formula & space group & case & theory & electronic density of states near the Fermi level (within about 0.4 eV) [states/eV per atom] \\
\hline
TiMo$_2$Mn & F$\bar{4}$3m, #216 & vanadium atom occupying a manganese lattice site, sublattice concentration 1/8 & HISS & 0.540 \\